Simulation summary

With rev-vdW-DF2, we obtain for the band of the torsion of SiH bonded to Si (mixed with the bend of H bonded to two Si; one mode per cell) at the reacting site after the step SiH2CH3* → SiH* + CH4(g) (at two bonded surface atoms (Si-SiH2CH3 and Si-H)) on otherwise H-covered Si(110) (1.3 nm² cell) (remark: not checked against measurements; the product may have lower forms) an integrated IR absorption intensity per cell, polarised along the surface normal of 1.9 km/mol.
Calculations on the band of the antisymmetric Si-O stretch of O bonded to two Si (one mode per cell) at the reacting site after the step O-H* + Si(nPr)Cl3 → O-SiCl3* + C3H8 on α-cristobalite SiO2(101) slab bearing 4.9 single silanols (≡Si-OH) per square nanometer of surface (1.6 nm² cell) with r2SCAN+rVV10 (remark: not checked against measurements; the product may have lower forms) yield an integrated IR absorption intensity per cell, polarised along the surface normal of 340 km/mol.